Crystal  Space group  System  Method  Remark  Mean defect scattering rate of 2 THz phonons [ns⁻¹]  Mean defect scattering rate of 3 THz phonons [ns⁻¹]  Mean defect scattering rate of 4 THz phonons [ns⁻¹]  Mean defect scattering rate of 6 THz phonons [ns⁻¹]  Mean defect scattering rate of 8 THz phonons [ns⁻¹]  Mean defect scattering rate of 12 THz phonons [ns⁻¹]
4H-SiC  P63mc  Ca on C's site, 4H polytype, hexagonal (h) C site, charge -1, 1 unpaired electron, Ca relaxed off the site, no free-carrier scattering, 1e20 defects/cm³  r²SCAN + T-matrix and Boltzmann transport  this method missed its lab check on dopants that give free carriers; the defect's scattering is probably a little low; leaves out scattering by the defect's spin or reorientation; rough, as an atom is too loosely held to be harmonic; its structure depends on the supercell's size  200  4.0  22  190  200  160